Simulation summary

formula	space group	theory	theoretical E<sub>g</sub>^dir [eV]
GaIn<sub>2</sub>P<sub>3</sub> (gallium indium phosphide)	P3m1	PBEsol	0.535